First-principles data

We ran r²SCAN ΔSCF on r²SCAN+rVV10 geometries on a Cl atom (bonded to Hf of the surface) of reacted HfCl4 (split into Cl3Hf (on Hf and O) and Cl (on Hf)) on pristine am-HfO2 surface (adsorbed at an areal density of 0.84/nm²) (remark: not checked against measurements; one small patch, and a learned potential made the glass; other products may be lower) and found that its core-level Cl 2p3/2 binding-energy shift (relative to Cl bonded to Hf in gaseous HfCl4) is -3.01 eV, its initial-state part of the Cl 2p3/2 shift (relative to Cl bonded to Hf in gaseous HfCl4) is -1.73 eV and its final-state (screening) part of the Cl 2p3/2 shift (relative to Cl bonded to Hf in gaseous HfCl4) is -1.28 eV.